Calculated properties

LiBe2BS4 in I-4 by time-dependent r2SCAN => main EELS peak energy (TDDFT) 21.3 eV